Simulation summary

crystal & case & theory & shortest In_ads–O_surf bond distance [Å] & shortest C_ads–Al_surf bond distance [Å] & largest change in In-C bond length on adsorption [Å] \\
\hline
InMe3 adsorbed on hydroxylated α-Al2O3(1-102), with 4.1 terminal OH and 4.1 bridging OH per nm² & coverage 0.82 per nm², intact & r2SCAN+rVV10 & 2.25 & 2.06 & 0.237 \\